DFT results

At the PBE+D4 level, InS in R3m, #160 (constrained to the InSe lattice) shows a lowest zone-centre optic mode frequency (negative when imaginary) of 41.66 cm⁻¹.